DFT results

beta-cristobalite SiO$_{2}$ in I-42d, +0.5% biaxial strain in the (001) plane by PBE -> calculated bandgap 5.69 eV [expt.: unstrained SiO2 (quartz, P3121): band gap = 9.0 eV (approximate)]
hexagonal La$_{2}$O$_{3}$, +1% uniaxial strain along [0001] by HSE06@PBE -> calculated bandgap 5.82 eV [expt.: unstrained La2O3 (P-3m1): band gap = 6.0 eV (approximate)]
PdSi in P213, on the lattice of NiSi by LDA -> calculated bandgap 0.00 eV [expt.: unstrained PdSi (B31, Pnma): band gap = 0 eV (a metal, no gap)]
Mo1 S4 W1, nanosheet by optB86b-vdW -> calculated bandgap 1.78 eV